compound & symmetry & case & observed & functional & remark & result \\
\hline
rock-salt titanium carbide & - & +1% biaxial strain in the (111) plane & - & GGA-PBEsol & - & lowest optical-branch frequency at the BZ center (negative for an imaginary mode) 514.1 cm-1 \\
NaVO$_{2}$S & P4/mmm & on the lattice of NaTaO2S & - & PET-OMat-S (machine-learned potential) & - & lowest optical-branch frequency at the BZ center (negative for an imaginary mode) -485.3 cm-1 \\
Sn$_{2}$ZrTe$_{4}$Se$_{2}$ & - & sheet & - & rSCAN & - & workfunction 5.5 eV \\
TiWN$_{2}$ & P4/mmm & - & - & PET-OMat-S (machine-learned potential) & - & enthalpy of formation -0.8 eV atom⁻¹ \\
Al3P2As & P3m1 & - & - & LDA & - & calculated direct gap E$_{g}$,dir 2.380 eV \\
MgSnO$_{2}$ & Imma & +1.5% uniaxial strain along [010] & - & HSE06@PBE & - & calculated energy band gap 2.4 eV \\
full-Heusler TiNi$_{2}$In & - & +1.5% biaxial strain in the (001) plane & - & r²SCAN & - & density of states N(E) averaged over approximately E$_{F}$ ± 0.2 eV 0.830 states/eV per atom; average band velocity magnitude at E$_{F}$ 2.909 10⁵ m/s; strain energy 2.936 meV per atom; half-trace of the in-plane stress tensor (compression negative) 2.411 GPa \\
SiGe & Cm & - & - & GGA-PBE & - & hole effective mass m$_{h}$* harmonically averaged over directions 0.129 mₑ \\
Cu3Au-type La$_{3}$In & - & - & - & PET-OMat-S (machine-learned potential) & - & bulk elastic modulus 37 GPa \\
MnFeNi$_{2}$ & Pmmm & -0.75% biaxial strain in the (010) plane & - & GGA-PBEsol & - & density of states N(E) averaged over approximately E$_{F}$ ± 0.4 eV 0.974 states/eV per atom; largest local magnetic moment (spin contribution) 2.799 μ_B; strain energy 1.049 meV per atom; half-trace of the in-plane stress tensor (compression negative) -1.941 GPa \\
frankdicksonite (barium fluoride) & - & - & - & GGA-PBE & doubtful & lowest optical-branch frequency at the BZ center (negative for an imaginary mode) 165.9 cm-1 \\
Hf5CN4 & R-3m & - & - & PET-OMAD-S (machine-learned potential) & - & enthalpy of formation -1.8 eV atom⁻¹ \\
ordered Mg$_{0.5}$Zn$_{0.5}$O & Pmc2$_{1}$ & +2% uniaxial strain along [100] & Mg0.5Zn0.5O (alloy): band gap = 4.5 eV (film, metastable solid solution) & PBE0@PBE & - & calculated energy band gap 4.6 eV \\
ZrSiC$_{2}$ & P6$_{3}$mc & -1% biaxial strain in the (0001) plane & - & GGA-PBEsol & - & volume 13 Å3/atom \\
Ti2N2O & I4/mmm & - & - & GGA-PBEsol & - & modulus of rigidity (Hill average) 44.19 GPa; modulus of elasticity (Hill average) 122.5 GPa; Poisson's ratio from the Hill-averaged bulk and shear moduli 0.386; v$_{L}$ (polycrystal) 8.465 km s⁻¹; S-wave velocity of the polycrystalline material 3.645 km s⁻¹ \\
Mo$_{6}$PtAl & Pm$\bar{3}$ & - & - & SevenNet-0 (machine-learned potential) & without LO-TO splitting & highest phonon wavenumber at q = 0 (without LO–TO splitting) 256 cm-1 \\
Li$_{4}$AlGa$_{3}$O$_{8}$ & P$\bar{3}$m1 & - & - & MACE-MPA-0 (machine-learned potential) & - & enthalpy of formation -2.1 eV atom⁻¹ \\
NaLiGa$_{2}$Se$_{4}$ & C222$_{1}$ & - & - & PET-OMAD-S (machine-learned potential) & - & volume 25 Å3/atom \\
LiNbO3 & C2/m & +0.5% uniaxial strain along [010] & unstrained LiNbO3 (R3c): smallest direct gap = 4.3 eV (single crystal, 298 K, direct transition) & PBE0@PBE & - & calculated direct gap E$_{g}$,dir 6.454 eV \\
CdMg$_{5}$Te$_{6}$ & C2 & - & - & LDA & - & bulk elastic modulus 52 GPa \\
Sr$_{3}$HfMn$_{2}$O$_{9}$ & P4mm & -0.75% biaxial strain in the (001) plane & - & r2SCAN+rVV10 & - & calculated energy band gap 0.0 eV \\
SnSrTi2O6 & Amm2 & - & - & GGA-PBEsol & - & lowest optical-branch frequency at the BZ center (negative for an imaginary mode) -53.58 cm-1; mean electronic dielectric constant ε$_{∞}$ 6.653; directionally averaged long-wavelength refractive index 2.579 \\
BaSrZr$_{2}$O$_{6}$ & Fm$\bar{3}$m & +3.38% shear strain between [110] and [001] & - & optB88-vdW & - & strain energy 4.462 meV per atom; shear stress σ$_{s}$ 2.857 GPa \\
Mg2In2O5 & P63/mmc & +2% biaxial strain in the (11-20) plane, other dimensions held & - & GGA-PBE & - & strain energy 8.060 meV per atom; half-trace of the in-plane stress tensor (compression negative) 4.948 GPa \\
BaSr2O3 & P-3m1 & P3m1 order with 17% unlike pairs & - & rigid-ion Morse (force field) & - & volume 18 Å3/atom \\
ordered Ga$_{0.75}$Al$_{0.25}$As & Pmm2 & - & - & GGA-PBEsol & without LO-TO splitting & highest phonon wavenumber at q = 0 (without LO–TO splitting) 363 cm-1 \\
ordered W$_{0.5}$Mo$_{0.5}$Se$_{2}$ & - & sheet, +2.4% uniaxial strain along a shortest lattice vector & - & PW91 & - & calculated direct gap E$_{g}$,dir 1.484 eV \\
indium arsenide & P4/mmm & - & InAs (cubic, F-43m): density = 5.667 g/cm³ (300 K) & r²SCAN & - & calculated density 6.674 g/cm^3; average nearest-neighbor distance 2.850 Å; a 2.878 Å; c-axis length 5.701 Å; average distance from the As site to its 6 nearest neighbors 2.869 Å \\
ordered Sn$_{1.25}$Si$_{0.75}$C & Pm & - & - & revTPSS & - & density of states N(E) averaged over approximately E$_{F}$ ± 0.4 eV 0.129 states/eV per atom \\
WMo$_{2}$ & I4/mmm & - & - & GGA-PBEsol & - & density of states N(E) averaged over approximately E$_{F}$ ± 0.2 eV 0.580 states/eV per atom \\
GeSi2N4 & Imma & -0.8% biaxial strain in the (001) plane & - & MACE-MPA-0 (machine-learned potential) & - & strain energy 2.131 meV per atom; half-trace of the in-plane stress tensor (compression negative) -4.773 GPa \\
Zn$_{3}$InScO$_{6}$ & R3m & +3% uniaxial strain along [11-20], other dimensions held & - & r²SCAN & - & calculated direct gap E$_{g}$,dir 1.441 eV \\